vdW-DF-C09 gives InBPSb (R3m, No. 160) (ε$_{biax}$ = +1.5% in the (0001) plane) a conduction-band effective mass of 0.18 m_e.
DFT (PBEsol) gives LiNa$_2$Sb (P6$_3$mc, No. 186) a conduction-band effective mass of 0.09 m_e.
SCAN predicts that ZnKP (P$\bar{6}$m2, No. 187) (lattice parameters set to KZnAs values) has a conduction-band effective mass of 0.12 m_e.
DFT (PBE) gives Mg$_2$CaN$_2$ (P$\bar{3}$m1, No. 164) a conduction-band effective mass of 0.22 m_e.
DFT-LDA predicts that hexagonal Na3Sb (P63/mmc) (-2% biaxial strain in the (0001) plane) has a conduction-band effective mass of 0.08 m_e.
TASK predicts that rock-salt BaSe (uniaxial [110] strain of -1%) (remark: doubtful) has a conduction-band effective mass of 0.41 m_e.
DFT (PBEsol) predicts that marcasite-type RuAs$_2$ has a conduction-band effective mass of 0.70 m_e.
GLLB-SC gives ordered In$_{0.5}$Al$_{0.5}$P (P$\bar{4}$m2, No. 115) a conduction-band effective mass of 0.33 m_e.
r2SCAN+D3(BJ) gives zinc-blende BeS (F$\bar{4}$3m, No. 216) (at p = 9 GPa) a conduction-band effective mass of 0.35 m_e.
DFT (PBE) gives Ca3MgS4 (Pm-3m) a conduction-band effective mass of 0.25 m_e.
DFT (PBEsol) gives rock-salt BaS a conduction-band effective mass of 0.42 m_e.
GLLB-SC gives BeMgSe$_2$ (P3m1, No. 156) a conduction-band effective mass of 0.24 m_e.
DFT (PBEsol) predicts that InAlN2 (R3m) has a conduction-band effective mass of 0.13 m_e.
DFT (PBEsol) predicts that ZnGeN2 (R-3m) (+1.2% biaxial strain in the (0001) plane) has a conduction-band effective mass of 0.50 m_e.
DFT (PBEsol) predicts that GaBPSb (P3m1, No. 156) has a conduction-band effective mass of 0.32 m_e.
r2SCAN meta-GGA predicts that zinc-blende ZnS (F$\bar{4}$3m, No. 216) has a conduction-band effective mass of 0.20 m_e. Experimentally, ZnS (F-43m) has an electron mass of 0.34 m_e (zincblende, average mass at zone centre).
DFT (PBEsol) predicts that SrBaNBr (P2/m, No. 10) (remark: doubtful) has a conduction-band effective mass of 0.54 m_e.
DFT-LDA predicts that zinc-blende SiC (ε$_{biax}$ = -3.6% in the (001) plane) has a conduction-band effective mass of 0.29 m_e. Experimentally, unstrained SiC (zincblende, F-43m) has an electron mass of 0.31 m_e.
DFT (PBEsol) gives ordered Ba$_{0.25}$Sr$_{0.75}$F$_2$ (Pm$\bar{3}$m, No. 221) a conduction-band effective mass of 0.51 m_e.
r2SCAN+rVV10 predicts that ZB GaAs (at p = 4 GPa) has a conduction-band effective mass of 0.07 m_e. Experimentally, GaAs (zincblende, F-43m) at ambient pressure has an electron mass of 0.068 m_e.
r2SCAN meta-GGA gives CaPb3Se4 (Pm-3m) a conduction-band effective mass of 0.14 m_e.
DFT (PBEsol) predicts that PbCd$_2$S$_3$ (I$\bar{4}$m2, No. 119) has a conduction-band effective mass of 0.29 m_e.
WC predicts that MgO (Fm$\bar{3}$m, No. 225) has a conduction-band effective mass of 0.35 m_e.
mBJ predicts that GaSc$_2$N$_3$ (I4/mmm, No. 139) has a conduction-band effective mass of 0.39 m_e.